{"compound": "triclinic La3SnC", "space_group": "P-1, no. 2", "method": "r2SCAN meta-GGA", "heat of formation [eV atom⁻¹]": -0.55}
{"compound": "rhombohedral YAg(SeO4)2", "space_group": "R-3, no. 148", "method": "r2SCAN meta-GGA", "heat of formation [eV atom⁻¹]": -1.33}
{"compound": "tetragonal MgVCu4Al2", "space_group": "P4/mmm, no. 123", "method": "r2SCAN meta-GGA", "heat of formation [eV atom⁻¹]": -0.15}
{"compound": "LiMg6ScO8", "space_group": "P4/mmm", "method": "r2SCAN meta-GGA", "heat of formation [eV atom⁻¹]": -3.02}
{"compound": "cubic Y2AgAl", "space_group": "Fm-3m, no. 225", "method": "r2SCAN meta-GGA", "heat of formation [eV atom⁻¹]": -0.39}
{"compound": "orthorhombic Pd3Pt3Zn2", "space_group": "Pmmm, no. 47", "method": "r2SCAN meta-GGA", "heat of formation [eV atom⁻¹]": -0.34}
{"compound": "tetragonal MgCoSi", "space_group": "P4/nmm, no. 129", "method": "r2SCAN meta-GGA", "heat of formation [eV atom⁻¹]": -0.32}
{"compound": "orthorhombic Ca6Ag5Sn", "space_group": "Immm, no. 71", "method": "r2SCAN meta-GGA", "heat of formation [eV atom⁻¹]": -0.37}
{"compound": "cubic CoMnTe", "space_group": "F-43m, no. 216", "method": "r2SCAN meta-GGA", "heat of formation [eV atom⁻¹]": -0.15}
{"compound": "rhombohedral ordered Rb0.375K0.625Br", "space_group": "R-3m, no. 166", "method": "r²SCAN+rVV10", "heat of formation [eV atom⁻¹]": -1.98}
{"compound": "cubic Pd2CuAl", "space_group": "Fm-3m, no. 225", "method": "r2SCAN meta-GGA", "heat of formation [eV atom⁻¹]": -0.63}
{"compound": "triclinic C18H14N4O2", "space_group": "P-1, no. 2", "method": "r²SCAN+rVV10", "heat of formation [eV atom⁻¹]": -0.11}
{"compound": "Rb4OCl", "space_group": "C2/c", "method": "r²SCAN+rVV10", "heat of formation [eV atom⁻¹]": -1.27}
{"compound": "monoclinic C12H8N6", "space_group": "P21/c, no. 14", "method": "r²SCAN+rVV10", "heat of formation [eV atom⁻¹]": 0.16}
{"compound": "rhombohedral Cs4EuCl6", "space_group": "R-3c, no. 167", "method": "r²SCAN+rVV10", "heat of formation [eV atom⁻¹]": -2.47}
{"compound": "cubic TiSe2", "space_group": "Fd-3m, no. 227", "method": "r2SCAN meta-GGA", "heat of formation [eV atom⁻¹]": -1.28}